r2SCAN+U+rVV10 predicts that KMo$_{2}$Br$_{11}$ (P$\bar{1}$) has a theoretical bandgap of 0.12 eV. HSE06 gives RbNaTiO$_{3}$ (C2/c) a theoretical bandgap of 5.32 eV. HSE06 gives KMnP$_{4}$O$_{12}$ (C2/m) a theoretical bandgap of 3.62 eV. HSE06 predicts that Gd$_{7}$YO$_{12}$ (I2$_{1}$2$_{1}$2$_{1}$) has a theoretical bandgap of 5.21 eV.